DFT results

crystal & symmetry & theory & minimum first-shell distance around As [Å] & d$_{max}$ from As to its first coordination shell [Å] \\
\hline
AlAs4GaIn4P2 & Cm & DFT-HSE06 & 2.449 & 2.650 \\
InAl2GaAsBi3 & Pm & DFT-r2SCAN & 2.528 & 2.682 \\